At the r²SCAN level, trigonal Sc2MoO6 in P321, trigonal shows an E_form of -3.07 eV per atom.
At the r²SCAN level, BaGd2Mn2O7 in P42/mnm shows an E_form of -2.98 eV per atom.